DFT results

the (110) CuGaHf2 surface (Fm-3m) (6.9 Å thin film) was studied in r2SCAN, where its density of states within about 0.2 eV of the Fermi level equals 0.944 states/eV per atom.
The (100) surface of BaAu2BiSb (P4/nmm) (7.4 Å film) was studied in LDA, where its density of states within about 0.2 eV of the Fermi level equals 0.397 states/eV per atom.
Mn8N (Fm-3m) was studied in r2SCAN (remark: doubtful), where its density of states within about 0.2 eV of the Fermi level equals 0.685 states/eV per atom, its spin polarisation near the Fermi level equals -41.30 % and its largest spin moment on one atom equals 3.323 μB.
Within r2SCAN, the (001) Au2Y surface (I4/mmm) (13.4 Å thin film) is found to have a density of states within about 0.2 eV of the Fermi level of 0.620 states/eV per atom.